Ta7WC4 (Pm), V substituting for Ta (site 5 of 7), 1 in 14; r2SCAN meta-GGA; substitutional energy: 0.39 eV
Li2NbO3 (C2/m), vanadium substitutional on niobium, 1/6 substitution; DFT (PBEsol); substitutional energy: 0.33 eV
chalcostibite copper antimony disulphide, palladium substitutional on copper (Pd_Cu), 1/8 substitution; PET-OMat-S (machine-learned potential); substitutional energy: 0.66 eV
InGaSb2 (Pm), Ge substituting for Sb (site 5 of 6), 1 in 12; r2SCAN meta-GGA; substitutional energy: 0.68 eV
ordered In0.5Ga0.5AlO3 (R3m), germanium substitutional on gallium (Ge_Ga), 1/4 substitution; PET-OMat-S+D3(BJ) (machine-learned potential); substitutional energy: 1.59 eV
ZrIr2In (P4/mmm), Y substituting for Zr, 1 in 8; HSE06 hybrid DFT; substitutional energy: -0.01 eV
Rh3Co13 (P-6m2), manganese substitutional on rhodium (Mn_Rh) (site 1 of 2), 1/9 substitution; MACE-MPA-0 (machine-learned potential); substitutional energy: 0.00 eV
Ga6Ge5 (R-3c), tin substitutional on gallium (Sn_Ga), 1/36 substitution; MACE-MPA-0 (machine-learned potential); substitutional energy: 0.23 eV
LaCoBN (P4/nmm), Al substituting for B, 1 in 8; r²SCAN+SOC; substitutional energy: 1.11 eV
Bi2InSb3Te9 (P3m1), lead substitutional on bismuth (Pb_Bi) (site 1 of 2), 1/6 substitution; r²SCAN+rVV10; substitutional energy: 0.05 eV
CsAgTeS3 (P2_1/c), phosphorus substitutional on sulfur (P_S) (site 3 of 3), 1/12 substitution; MACE-MPA-0 (machine-learned potential); substitutional energy: 1.36 eV
hexagonal close-packed ruthenium metal, tantalum substitutional (Ta_Ru), 1/36 substitution; HSE06 hybrid DFT; substitutional energy: -0.98 eV